Calculated properties

B3 BeSe, -2% biaxial strain in the (111) plane; DFT-PBEsol; volume: 16.4 Å³/atom
AlB₂InN₄ [No. 121]; MACE-MPA-0 (machine-learned potential); volume: 9.2 Å³/atom